With PBEsol, we obtain for a sheet of WMoS4 (+2% uniaxial strain in its plane, at right angles to a shortest lattice vector) a strain-induced change in total energy of 4.338 meV per atom and a uniaxial stress as force per unit width (positive for tension) of 2.584 N/m.
Calculations on Mo₃S₈W in Pmm2, No. 25 (+2% (010) biaxial strain, out-of-plane dimension fixed) with r2SCAN+D3(BJ) yield a strain-induced change in total energy of 12.26 meV per atom and a mean in-plane normal stress in the tension-positive convention of 5.534 GPa.
With PET-OMat-S (machine-learned potential), we obtain for BiGaIn₂Sb₂ in Imm2, No. 44 (uniaxial [001] strain of -1.5%) a strain-induced change in total energy of 0.813 meV per atom and a uniaxial stress σ (positive in tension) of -0.468 GPa.
Calculations on N₄TiZr₃ in P4/mmm, No. 123 ((001) biaxial strain, ε = +1.5%) with PET-MAD-S 1.6 (machine-learned potential) yield a strain-induced change in total energy of 8.555 meV per atom and a mean in-plane normal stress in the tension-positive convention of 7.591 GPa.